Calculated properties

## (2×2)-O_hcp/Ru(0001) at θ_O = 0.25, surface Ru atom (bonded to 9 Ru, and to F of the adsorbate; 1.2 Å below the adsorbate-free surface's top heavy atom; one of 2 alike) beside intact adsorbed MoF6, coverage 0.99 per nm²
RPBE ΔSCF on r2SCAN+rVV10 geometries results
remark: its lab check passed, but had no case like this; partly dissociated, with a bond stretched by over 18%
core-level Ru 3d5/2 binding energy (from the Fermi level, calibrated to one measured line): 279.74 eV
core-level Ru 3d5/2 binding-energy shift (relative to the substrate's own line): -0.26 eV

## bare (110) face of RuAl, surface Ru atom (bonded to 6 Al and 4 Ru, and to O and N of the adsorbate; 0.1 Å above the adsorbate-free surface's top heavy atom) beside intact adsorbed Co(CO)3(NO), coverage 1.00 per nm²
r2SCAN ΔSCF on r2SCAN+rVV10 geometries results
remark: its lab check passed, but had no case like this; its calibration, in a metal, may not carry over; at best metastable, as a reacted form is lower
core-level Ru 3d5/2 binding energy (from the Fermi level, calibrated to one measured line): 279.13 eV